Computed values

theta-aluminium oxide, complex formed by Al-site Hf and a H interstitial defect, charge -1, spin 1/2, on the Al site with 6 O at a mean 1.93 Å, about Cs symmetry, nucleus: O with 3 Al at 1.79 Å, 3.27 Å from the atom with the most spin
functional: DFT-HSE06
¹⁷O isotropic hyperfine coupling constant: -10.1 MHz
A_dip(¹⁷O) (A∥ = A_iso + 2A_dip): -1.68 MHz
e²qQ/h for ¹⁷O: 2.95 MHz
electric field gradient asymmetry parameter: 0.21
Voronoi atomic spin population ρ: 0.010 electrons
integrated s spin density inside the atomic PAW sphere: 0.001 electrons

ordered Hf0.5Zr0.5O2 in Pc, #7, complex formed by Zr-site Al and Hf-site Ga, polar orthorhombic phase, Hf and Zr in alternate (001) planes, charge -1, spin 1/2, about C1 symmetry, nucleus: O with 1 Al at 1.98 Å, 1 Zr at 2.02 Å and 1 Hf at 2.10 Å, 2.52 Å from the atom with the most spin
functional: r²SCAN on HSE06 geometries
remark: this charge is never the stable one; in a test radical the isotropic part was over 25% off the all-electron value
¹⁷O isotropic hyperfine coupling constant: -15.9 MHz
A_dip(¹⁷O) (A∥ = A_iso + 2A_dip): -12.7 MHz

monoclinic zirconium oxide in P21/c, #14, complex formed by Zr-site Si and a native O interstitial, charge +1, spin 1/2, about C1 symmetry, nucleus: O with 3 Zr at 2.05 to 2.12 Å, 2.54 Å from the atom with the most spin
functional: DD-PBE0 on HSE06 geometries
¹⁷O isotropic hyperfine coupling constant: -1.87 MHz
A_dip(¹⁷O) (A∥ = A_iso + 2A_dip): -3.29 MHz
e²qQ/h for ¹⁷O: 2.31 MHz
Voronoi atomic spin population ρ: 0.017 electrons

baddeleyite-type hafnium dioxide, complex formed by Hf-site W and Hf-site Zr, charge +1, spin 1/2, about C1 symmetry, nucleus: O with 1 W at 2.09 Å and 3 Hf at 2.19 to 2.31 Å, 2.09 Å from the atom with the most spin
functional: DFT-HSE06
¹⁷O isotropic hyperfine coupling constant: 0.27 MHz
A_dip(¹⁷O) (A∥ = A_iso + 2A_dip): -5.74 MHz
e²qQ/h for ¹⁷O: -2.77 MHz
electric field gradient asymmetry parameter: 0.20
Voronoi atomic spin population ρ: 0.041 electrons
p-orbital spin population in the atom's PAW sphere: 0.014 electrons